IrLaCsO4 (space group I4mm), on the lattice of RbLaIrO4 by DFT-PBEsol => DOS near EF (about ±0.2 eV) 0.576 states/eV per atom
Ag2CO3 (space group P21/m), +4.5% biaxial strain in the (100) plane by HSE06@PBE => theoretical direct band gap 2.473 eV